DFT (PBEsol) gives RhTiHf2 [P4/mmm, no. 123] a single-crystal elastic constant C33 of 190.5 GPa, a single-crystal elastic constant C44 of 71.86 GPa, an isotropic Poisson ratio (VRH) of 0.329, a longitudinal sound velocity v_l (polycrystalline) of 4.347 km s⁻¹, a v_t (polycrystal) of 2.195 km s⁻¹ and a Debye temperature Θ_D from the average sound velocity of 280.5 K.
DFT (PBEsol) predicts that PbRh4La4Si3 [I4mm, no. 107] has a single-crystal elastic constant C33 of 82.30 GPa, a single-crystal elastic constant C44 of 21.52 GPa, an isotropic Poisson ratio (VRH) of 0.300, a longitudinal sound velocity v_l (polycrystalline) of 3.769 km s⁻¹, a v_t (polycrystal) of 2.014 km s⁻¹ and a Debye temperature Θ_D from the average sound velocity of 240.5 K.
DFT (PBEsol) predicts that AuPtSr4 [P4/mmm, no. 123] has a single-crystal elastic constant C33 of 66.86 GPa, a single-crystal elastic constant C44 of 3.76 GPa, an isotropic Poisson ratio (VRH) of 0.361, a longitudinal sound velocity v_l (polycrystalline) of 2.705 km s⁻¹, a v_t (polycrystal) of 1.263 km s⁻¹ and a Debye temperature Θ_D from the average sound velocity of 130.9 K.
HSE06 hybrid DFT predicts that CaSWO6 [P3, no. 143] has a single-crystal elastic constant C33 of 64.77 GPa, a single-crystal elastic constant C44 of 24.52 GPa, an isotropic Poisson ratio (VRH) of 0.301, a longitudinal sound velocity v_l (polycrystalline) of 4.283 km s⁻¹, a v_t (polycrystal) of 2.285 km s⁻¹ and a Debye temperature Θ_D from the average sound velocity of 317.2 K.
HSE06 hybrid DFT predicts that HfTiAg [P4/nmm] has a single-crystal elastic constant C33 of 152.1 GPa, a single-crystal elastic constant C44 of 84.19 GPa, an isotropic Poisson ratio (VRH) of 0.277, a longitudinal sound velocity v_l (polycrystalline) of 4.508 km s⁻¹, a v_t (polycrystal) of 2.505 km s⁻¹ and a Debye temperature Θ_D from the average sound velocity of 311.7 K.
DFT (PBEsol) predicts that V2NbTa3C6 [P3m1, no. 156] has a single-crystal elastic constant C33 of 573.9 GPa, a single-crystal elastic constant C44 of 259.0 GPa, an isotropic Poisson ratio (VRH) of 0.223, a longitudinal sound velocity v_l (polycrystalline) of 7.562 km s⁻¹, a v_t (polycrystal) of 4.517 km s⁻¹ and a Debye temperature Θ_D from the average sound velocity of 684.9 K.
DFT (PBEsol) gives Na2KPO4 [I-42m, no. 121] a single-crystal elastic constant C33 of 48.82 GPa, a single-crystal elastic constant C44 of 29.53 GPa, an isotropic Poisson ratio (VRH) of 0.292, a longitudinal sound velocity v_l (polycrystalline) of 5.485 km s⁻¹, a v_t (polycrystal) of 2.975 km s⁻¹ and a Debye temperature Θ_D from the average sound velocity of 410.6 K.
DFT (PBEsol) gives Ga3LiSc2 [P3m1, no. 156] a single-crystal elastic constant C33 of 126.4 GPa, a single-crystal elastic constant C44 of 66.87 GPa, an isotropic Poisson ratio (VRH) of 0.200, a longitudinal sound velocity v_l (polycrystalline) of 5.525 km s⁻¹, a v_t (polycrystal) of 3.382 km s⁻¹ and a Debye temperature Θ_D from the average sound velocity of 429.4 K.
DFT (PBEsol) gives CaSr2BN3 [P4/mmm, no. 123] a single-crystal elastic constant C33 of 105.2 GPa, a single-crystal elastic constant C44 of 10.19 GPa and an isotropic Poisson ratio (VRH) of 0.346.
DFT (PBEsol) predicts that Al3RhY3Ge2 [P-62m, no. 189] has a single-crystal elastic constant C33 of 195.1 GPa, a single-crystal elastic constant C44 of 99.43 GPa, an isotropic Poisson ratio (VRH) of 0.207, a longitudinal sound velocity v_l (polycrystalline) of 5.914 km s⁻¹, a v_t (polycrystal) of 3.593 km s⁻¹ and a Debye temperature Θ_D from the average sound velocity of 441.4 K.
DFT (PBEsol) gives MoTa4C4 [I4/m, no. 87] a single-crystal elastic constant C33 of 723.3 GPa, a single-crystal elastic constant C44 of 157.2 GPa, an isotropic Poisson ratio (VRH) of 0.225, a longitudinal sound velocity v_l (polycrystalline) of 6.444 km s⁻¹, a v_t (polycrystal) of 3.838 km s⁻¹ and a Debye temperature Θ_D from the average sound velocity of 557.1 K.
PBEsol+D3 gives Li3NaTe2 [P-4m2, no. 115] a single-crystal elastic constant C33 of 45.07 GPa, a single-crystal elastic constant C44 of 12.87 GPa, an isotropic Poisson ratio (VRH) of 0.269, a longitudinal sound velocity v_l (polycrystalline) of 3.613 km s⁻¹, a v_t (polycrystal) of 2.032 km s⁻¹ and a Debye temperature Θ_D from the average sound velocity of 233.3 K.
DFT (PBEsol) gives BiSc2NaO6 [R3, no. 146] a single-crystal elastic constant C33 of 179.6 GPa, a single-crystal elastic constant C44 of 55.08 GPa, an isotropic Poisson ratio (VRH) of 0.297, a longitudinal sound velocity v_l (polycrystalline) of 6.007 km s⁻¹, a v_t (polycrystal) of 3.227 km s⁻¹ and a Debye temperature Θ_D from the average sound velocity of 460.0 K.
rVV10 gives Sn3Se4Te2 [P-3m1, no. 164] a single-crystal elastic constant C33 of 19.50 GPa, a single-crystal elastic constant C44 of 8.45 GPa and an isotropic Poisson ratio (VRH) of 0.323.
vdW-DF3-opt2 predicts that Sr2SI2 [R-3m, no. 166] has a single-crystal elastic constant C33 of 27.00 GPa, a single-crystal elastic constant C44 of 8.31 GPa and an isotropic Poisson ratio (VRH) of 0.259.
DFT-LDA predicts that Cu2ZrCl6 [R-3] has a single-crystal elastic constant C33 of 43.84 GPa, a single-crystal elastic constant C44 of 9.11 GPa and an isotropic Poisson ratio (VRH) of 0.346.
HSE06 hybrid DFT predicts that Mg2Zr2Li [I4/mmm] (remark: doubtful: it relaxed to a cell whose proportions differ from the given one's by over 8%) has a single-crystal elastic constant C33 of 75.26 GPa, a single-crystal elastic constant C44 of 60.37 GPa, an isotropic Poisson ratio (VRH) of 0.235, a longitudinal sound velocity v_l (polycrystalline) of 5.350 km s⁻¹, a v_t (polycrystal) of 3.150 km s⁻¹ and a Debye temperature Θ_D from the average sound velocity of 377.4 K.
vdW-DF2 predicts that AgCaScF6 [P3] has a single-crystal elastic constant C33 of 139.5 GPa, a single-crystal elastic constant C44 of 40.99 GPa, an isotropic Poisson ratio (VRH) of 0.330, a longitudinal sound velocity v_l (polycrystalline) of 5.565 km s⁻¹, a v_t (polycrystal) of 2.803 km s⁻¹ and a Debye temperature Θ_D from the average sound velocity of 400.9 K.
DFT (PBEsol) gives SrInB2O6 [R-3] a single-crystal elastic constant C33 of 103.0 GPa, a single-crystal elastic constant C44 of 36.95 GPa, an isotropic Poisson ratio (VRH) of 0.338, a longitudinal sound velocity v_l (polycrystalline) of 5.828 km s⁻¹, a v_t (polycrystal) of 2.885 km s⁻¹ and a Debye temperature Θ_D from the average sound velocity of 416.4 K.
DFT (PBEsol) gives InAlLa2Mg4O2 [I4/mmm, no. 139] a single-crystal elastic constant C33 of 180.9 GPa, a single-crystal elastic constant C44 of 48.49 GPa, an isotropic Poisson ratio (VRH) of 0.233, a longitudinal sound velocity v_l (polycrystalline) of 5.311 km s⁻¹, a v_t (polycrystal) of 3.135 km s⁻¹ and a Debye temperature Θ_D from the average sound velocity of 379.9 K.
DFT (PBEsol) gives RbBC [P6_3/mmc, no. 194] a single-crystal elastic constant C33 of 245.9 GPa, a single-crystal elastic constant C44 of 48.69 GPa, an isotropic Poisson ratio (VRH) of 0.185, a longitudinal sound velocity v_l (polycrystalline) of 7.239 km s⁻¹, a v_t (polycrystal) of 4.499 km s⁻¹ and a Debye temperature Θ_D from the average sound velocity of 636.6 K.
HSE06 hybrid DFT predicts that AlIr2Sr2Si [P4mm, no. 99] has a single-crystal elastic constant C33 of 28.81 GPa, a single-crystal elastic constant C44 of 31.36 GPa, an isotropic Poisson ratio (VRH) of 0.159, a longitudinal sound velocity v_l (polycrystalline) of 3.697 km s⁻¹, a v_t (polycrystal) of 2.353 km s⁻¹ and a Debye temperature Θ_D from the average sound velocity of 267.8 K.
DFT (PBEsol) predicts that ScAu2Ga4 [R-3m] has a single-crystal elastic constant C33 of 137.4 GPa, a single-crystal elastic constant C44 of 19.49 GPa, an isotropic Poisson ratio (VRH) of 0.375, a longitudinal sound velocity v_l (polycrystalline) of 3.799 km s⁻¹, a v_t (polycrystal) of 1.696 km s⁻¹ and a Debye temperature Θ_D from the average sound velocity of 219.0 K.
DFT (PBEsol) gives GeSi5C5Sn [P3m1, no. 156] a single-crystal elastic constant C33 of 370.7 GPa, a single-crystal elastic constant C44 of 42.49 GPa, an isotropic Poisson ratio (VRH) of 0.301, an empirical Vickers hardness estimate of 11.37 GPa, a longitudinal sound velocity v_l (polycrystalline) of 7.814 km s⁻¹ and a v_t (polycrystal) of 4.169 km s⁻¹.